crystal & case & method & remark & result \\
\hline
amorphous InGaZnO_x (In/Ga/Zn molar ratio 1/1/2) & O atom (bonded to 1 In, 2 Ga and 1 Zn; 3.14 Å from the defect) at an O vacancy holding one H (charge -1; as H on metal; the missing O was bonded to 1 In and 2 Zn; nearest metals Zn at 1.6 Å, Zn at 1.9 Å, In at 2.0 Å, Zn at 3.0 Å and Zn at 3.1 Å) & HSE06 on r2SCAN geometries & such values missed their lab check; a learned potential made the glass; it may ionize in a larger cell; metals trap two of the electrons, and in HSE06 such forms are almost never as stable as charge +1 & electric quadrupole coupling constant C_Q of the O-17 nucleus 3.37 MHz \\
amorphous ternary oxide containing gallium and zinc in a mole ratio of 1 to 5 & O atom (bonded to 4 Zn; to 5 Zn without the defect; 2.97 Å from the defect) at an O vacancy (charge 0; the missing O was bonded to 4 Zn; nearest metals Zn at 1.5 Å, Zn at 1.7 Å, Zn at 2.0 Å, Zn at 2.1 Å and Zn at 2.8 Å) & r2SCAN & such values missed their lab check; a learned potential made the glass & electric quadrupole coupling constant C_Q of the O-17 nucleus -2.45 MHz; electric-field-gradient (EFG) asymmetry η 0.59 \\
amorphous In-Ga-Zn oxide (In:Ga:Zn = 1:1:4) & O atom (bonded to 3 Zn; 3.75 Å from the defect) at an O vacancy holding one H (charge +1; as H on metal; the missing O was bonded to 1 In, 1 Ga and 2 Zn; nearest metals Ga at 1.9 Å, Zn at 2.0 Å, In at 2.5 Å, Zn at 2.6 Å and Zn at 3.3 Å) & HSE06 on r2SCAN geometries & such values missed their lab check; a learned potential made the glass & electric quadrupole coupling constant C_Q of the O-17 nucleus -3.77 MHz \\
amorphous InGaZnO_x (In/Ga/Zn molar ratio 2/1/2) & O atom (bonded to 3 In; 3.40 Å from the defect) at an O vacancy (charge +2; the missing O was bonded to 2 In, 1 Ga and 1 Zn; nearest metals Zn at 2.0 Å, Ga at 2.4 Å, In at 2.4 Å, In at 2.4 Å and Zn at 3.2 Å) & HSE06 on r2SCAN geometries & such values missed their lab check; a learned potential made the glass; includes a lasting rearrangement of the glass & electric quadrupole coupling constant C_Q of the O-17 nucleus 5.26 MHz \\
amorphous InGaZnO4 & O atom (bonded to 1 In, 1 Ga and 1 Zn; 2.73 Å from the defect) at interstitial H (charge -1; as a hydroxyl; nearest metals Zn at 2.3 Å, Ga at 2.3 Å, Ga at 2.5 Å, Ga at 2.6 Å and Zn at 2.9 Å) & HSE06 on r2SCAN geometries & such values missed their lab check; a learned potential made the glass; it may ionize in a larger cell; metals trap two of the electrons, and in HSE06 such forms are almost never as stable as charge +1 & electric quadrupole coupling constant C_Q of the O-17 nucleus -4.79 MHz \\
amorphous InGaZnO_x (In/Ga/Zn molar ratio 5/1/3) & O atom (bonded to 3 In and 1 Zn at 1.93 to 2.26 Å), non-defective cell, melt-quench realization 4 & r2SCAN with semicore states & such values missed their lab check; a learned potential made the glass & electric quadrupole coupling constant C_Q of the O-17 nucleus 2.47 MHz \\
amorphous InGaZnO_x (In/Ga/Zn molar ratio 1/3/6) & O atom (bonded to 4 Zn at 1.97 to 2.04 Å), non-defective cell, melt-quench realization 1 & LAK on r2SCAN geometries & such values missed their lab check; a learned potential made the glass & electric quadrupole coupling constant C_Q of the O-17 nucleus 3.51 MHz \\
amorphous In-Ga oxide (In:Ga = 2:1) & O atom (bonded to 3 In; 3.86 Å from the defect) at interstitial H (charge -1; as a hydroxyl; nearest metals Ga at 2.4 Å, In at 2.5 Å, Ga at 2.6 Å, In at 2.6 Å and In at 2.7 Å) & LAK on r2SCAN geometries & such values missed their lab check; a learned potential made the glass; metals trap two of the electrons, and in HSE06 such forms are almost never as stable as charge +1 & electric quadrupole coupling constant C_Q of the O-17 nucleus -1.94 MHz \\
amorphous ternary oxide containing gallium and zinc in a mole ratio of 1 to 1 & O atom (bonded to 1 Ga and 3 Zn; 2.75 Å from the defect) at an O vacancy holding one H (charge -1; as H on metal; the missing O was bonded to 1 Ga and 3 Zn; nearest metals Ga at 1.5 Å, Zn at 1.7 Å, Zn at 1.8 Å, Zn at 2.0 Å and Ga at 3.3 Å) & HSE06 on r2SCAN geometries & such values missed their lab check; a learned potential made the glass; metals trap two of the electrons, and in HSE06 such forms are almost never as stable as charge +1 & electric quadrupole coupling constant C_Q of the O-17 nucleus 2.23 MHz \\
amorphous ternary oxide containing indium and gallium in a mole ratio of 1 to 2 & O atom (bonded to 2 In and 2 Ga at 1.88 to 2.39 Å), non-defective cell, melt-quench realization 1 & r2SCAN with semicore states & such values missed their lab check; a learned potential made the glass & electric quadrupole coupling constant C_Q of the O-17 nucleus -2.74 MHz \\
amorphous InGaZnO_x (In/Ga/Zn molar ratio 3/1/2) & O atom (bonded to 2 In and 1 Ga; to 2 In, 1 Ga and 1 Zn without the defect; 2.55 Å from the defect) at an O vacancy holding two H (charge 0; as two H on metals; the missing O was bonded to 2 In, 1 Ga and 1 Zn; nearest metals In at 2.1 Å, In at 2.1 Å, Ga at 2.3 Å, Zn at 2.8 Å and Ga at 3.3 Å) & r2SCAN & such values missed their lab check; a learned potential made the glass; includes a lasting rearrangement of the glass & electric quadrupole coupling constant C_Q of the O-17 nucleus -2.66 MHz; electric-field-gradient (EFG) asymmetry η 0.79 \\
amorphous ternary oxide containing indium and gallium in a mole ratio of 1 to 1 & O atom (bonded to 2 In and 1 Ga at 1.88 to 2.19 Å), non-defective cell, melt-quench realization 2 & r2SCAN & such values missed their lab check; a learned potential made the glass & electric quadrupole coupling constant C_Q of the O-17 nucleus 5.54 MHz; electric-field-gradient (EFG) asymmetry η 0.34 \\
amorphous In-Zn oxide (In:Zn = 2:1) & O atom (bonded to 2 In and 3 Zn at 2.09 to 2.37 Å), defect-free, quenched sample 1 & LAK on r2SCAN geometries & such values missed their lab check; a learned potential made the glass & electric quadrupole coupling constant C_Q of the O-17 nucleus -1.19 MHz \\
amorphous In-Ga oxide (In:Ga = 3:1) & O atom (bonded to 3 In and 1 Ga at 1.83 to 2.38 Å), defect-free, quenched sample 2 & r2SCAN with semicore states & such values missed their lab check; a learned potential made the glass & electric quadrupole coupling constant C_Q of the O-17 nucleus -2.56 MHz \\
amorphous InGaZnO_x (In/Ga/Zn molar ratio 2/2/1) & O atom (bonded to 2 In and 1 Zn; 3.54 Å from the defect) at interstitial H (charge -1; as a hydroxyl; nearest metals Ga at 2.4 Å, Zn at 2.4 Å, Ga at 2.6 Å, In at 2.8 Å and Zn at 2.9 Å) & LAK on r2SCAN geometries & such values missed their lab check; a learned potential made the glass; it may ionize in a larger cell; metals trap two of the electrons, and in HSE06 such forms are almost never as stable as charge +1 & electric quadrupole coupling constant C_Q of the O-17 nucleus 4.10 MHz \\
amorphous InGaZnO_x (In/Ga/Zn molar ratio 4/1/1) & O atom (bonded to 4 In; to 3 In without the defect; 2.40 Å from the defect) at an O vacancy holding one H (charge -1; as H on metal; the missing O was bonded to 4 In; nearest metals In at 1.8 Å, In at 2.0 Å, In at 2.6 Å, In at 2.8 Å and In at 3.4 Å) & LAK on r2SCAN geometries & such values missed their lab check; a learned potential made the glass; it may ionize in a larger cell; metals trap two of the electrons, and in HSE06 such forms are almost never as stable as charge +1 & electric quadrupole coupling constant C_Q of the O-17 nucleus 2.31 MHz \\
a-Ga₂O₃ & O atom (bonded to 3 Ga; 2.41 Å from the defect) at interstitial H (charge -1; as H on metal; nearest metals Ga at 1.6 Å, Ga at 2.3 Å, Ga at 2.6 Å, Ga at 2.7 Å and Ga at 3.1 Å) & LAK on r2SCAN geometries & such values missed their lab check; a learned potential made the glass; usually not the lowest form at this charge; includes a lasting rearrangement of the glass & electric quadrupole coupling constant C_Q of the O-17 nucleus 6.11 MHz \\
a-In₂O₃ & O atom (bonded to 3 In; 3.57 Å from the defect) at interstitial H (charge +1; as a hydroxyl; nearest metals In at 2.5 Å, In at 2.5 Å, In at 2.6 Å, In at 2.7 Å and In at 2.8 Å) & LAK on r2SCAN geometries & such values missed their lab check; a learned potential made the glass & electric quadrupole coupling constant C_Q of the O-17 nucleus 4.35 MHz \\
amorphous InGaZnO_x (In/Ga/Zn molar ratio 1/2/1) & O atom (bonded to 1 Ga and 3 Zn; 2.85 Å from the defect) at an O vacancy (charge 0; the missing O was bonded to 1 In, 1 Ga and 1 Zn; nearest metals Ga at 1.6 Å, Zn at 1.8 Å, In at 2.0 Å, Zn at 3.4 Å and Ga at 3.5 Å) & HSE06 on r2SCAN geometries & such values missed their lab check; a learned potential made the glass & electric quadrupole coupling constant C_Q of the O-17 nucleus -1.25 MHz \\
amorphous ternary oxide containing indium and zinc in a mole ratio of 1 to 1 & O atom (bonded to 1 In and 2 Zn; 3.40 Å from the defect) at an O vacancy holding one H (charge +1; as H on metal; the missing O was bonded to 3 In and 1 Zn; nearest metals In at 2.0 Å, In at 2.3 Å, In at 2.5 Å, Zn at 2.6 Å and Zn at 2.6 Å) & HSE06 on r2SCAN geometries & such values missed their lab check; a learned potential made the glass & electric quadrupole coupling constant C_Q of the O-17 nucleus 3.52 MHz \\
amorphous In-Zn oxide (In:Zn = 5:1) & O atom (bonded to 4 In; 2.89 Å from the defect) at an O vacancy holding two H (charge 0; as two H on metals; the missing O was bonded to 4 In and 1 Zn; nearest metals Zn at 1.7 Å, In at 2.4 Å, In at 2.6 Å, In at 2.7 Å and In at 2.7 Å) & LAK on r2SCAN geometries & such values missed their lab check; a learned potential made the glass & electric quadrupole coupling constant C_Q of the O-17 nucleus 1.52 MHz \\
amorphous InGaZnO_x (In/Ga/Zn molar ratio 4/2/3) & O atom (bonded to 1 Ga and 2 Zn at 1.90 to 1.94 Å), non-defective cell, melt-quench realization 6 & r2SCAN & such values missed their lab check; a learned potential made the glass & electric quadrupole coupling constant C_Q of the O-17 nucleus 3.42 MHz; electric-field-gradient (EFG) asymmetry η 0.27 \\
amorphous ternary oxide containing indium and zinc in a mole ratio of 1 to 3 & O atom (bonded to 1 In and 4 Zn at 1.99 to 2.31 Å), non-defective cell, melt-quench realization 3 & HSE06 on r2SCAN geometries & such values missed their lab check; a learned potential made the glass & electric quadrupole coupling constant C_Q of the O-17 nucleus -1.25 MHz \\
amorphous InGaZnO_x (In/Ga/Zn molar ratio 10/1/1) & O atom (bonded to 4 In; 3.35 Å from the defect) at an O vacancy holding one H (charge +1; as H on metal; the missing O was bonded to 3 In; nearest metals In at 2.1 Å, In at 2.2 Å, In at 2.3 Å, In at 3.5 Å and In at 3.8 Å) & r2SCAN & such values missed their lab check; a learned potential made the glass & electric quadrupole coupling constant C_Q of the O-17 nucleus 2.55 MHz; electric-field-gradient (EFG) asymmetry η 0.83 \\